DFT results

TaNbW₆ (space group P4/mmm)
functional: PET-OMAD-S (machine-learned potential)
volume: 16 Å3/atom

ScV₂ (space group P6/mmm), +3% biaxial strain in the (0001) plane, other dimensions held
functional: DFT-HSE06
calculated band-gap energy: 0.0 eV

RuIr8 (space group I4/mmm)
functional: MGGAC
calculated band-gap energy: 0.0 eV

ZrSeTe (space group P1)
functional: TM
electronic DOS in a window of about ±0.4 eV centered on the Fermi energy: 0.208 states/eV per atom